Computed values

compound & case & method & remark & result \\
\hline
Ru self-diffusion in bulk hcp Ru & - & DFT (r2SCAN) & this method missed its lab check & migration barrier of the Ru vacancy 2.38 eV; migration barrier of the Ru self-interstitial 0.00 eV \\
Ru self-diffusion along the coincidence interface of Ru(0001) with Si-terminated 3C-SiC(111) & near-coincidence 4:3 cell, rotated through 30°, SiC layer under 1.4% and 1.4% in-plane strain & RPBE & the same calculation in r2SCAN missed its lab check; an idealized interface & E$_m$(V_Ru) along [2-1-10] 1.52 eV; E$_m$(V_Ru) along [01-10] 1.52 eV; Ru self-interstitial migration energy along [2-1-10] 1.03 eV; Ru self-interstitial migration energy along [01-10] 1.03 eV \\
Ru self-diffusion along the coincidence interface of Ru(0001) with β-Si3N4(0001) & near-coincidence 25:3 cell, rotated through 30°, Si$_3$N$_4$ layer under 2.6% and 2.6% in-plane strain & RPBE & the same calculation in r2SCAN missed its lab check; an idealized interface & E$_m$(V_Ru) along [2-1-10] 1.84 eV; E$_m$(V_Ru) along [01-10] 1.84 eV \\